formula & space group & system & functional & remark & E$_{surf}$ [J/m^2] \\
\hline
Co$_{3}$Cu$_{2}$ & R$\bar{3}$m & (10$\bar{1}$1) surface, slab thickness = 6.4 Å & MACE-MPA-0 (machine-learned potential) & - & 2.03 \\
Ta$_{2}$Ni$_{5}$ & Ibam & (010) surface, slab thickness = 10.9 Å & DFT (LDA) & doubtful: it includes the strain energy of another functional's geometry & 3.12 \\
Ti$_{2}$NbIn & Cmcm & (001) surface, slab thickness = 9.4 Å & PET-OMat-S (machine-learned potential) & - & 1.66 \\
W$_{5}$Mo$_{4}$ & C2/m & (100) surface, slab thickness = 14.1 Å & EAM (force field) & - & 2.91 \\
tetragonal BaWO$_{4}$ & - & (001) surface, slab thickness = 6.3 Å & DFT-r2SCAN & - & 0.43 \\
Sc$_{2}$Ni$_{6}$Si & C2/m & (110) surface, slab thickness = 8.6 Å & DFT-HSE06 & doubtful: it includes the strain energy of another functional's geometry & 2.09 \\
Nb$_{3}$Au & P4/mmm & (110) surface, slab thickness = 4.8 Å & optB88-vdW & doubtful: it includes the strain energy of another functional's geometry & 2.09 \\
RhCo$_{3}$ & Pm$\bar{3}$m & (311) surface, slab thickness = 6.5 Å & DFT-PBEsol & - & 2.77 \\
RuPt$_{5}$Pd$_{4}$ & P4/mmm & (110) surface, slab thickness = 7.7 Å & r2SCAN+SOC & doubtful: it includes the strain energy of another functional's geometry & 2.07 \\
Ru5PdGa6 & Immm & (001) surface, 6.4 Å film & DFT-r2SCAN & - & 1.88 \\
Ag$_{2}$GeS$_{2}$Te & Imm2 & (010) surface, slab thickness = 11.9 Å & DFT-PBEsol & - & 0.27 \\
WPd$_{5}$Cu$_{4}$ & P4/mmm & (110) surface, slab thickness = 3.9 Å & EAM (force field) & - & 1.73 \\